Computed values

We ran r²SCAN on O interstitial in 2:1:3 (In:Ga:Zn) amorphous In-Ga-Zn oxide (charge -2, as an oxide ion, with O bonded to Ga at 2.00 Å, In at 2.16 Å, In at 2.22 Å, Zn at 2.40 Å, In at 2.50 Å) (remark: a learned potential made the glass; a lower form exists) and found that its highest harmonic wavenumber of the defect's atoms, with the host held is 535 cm-1 and its Bader charge of that O is -1.32 e.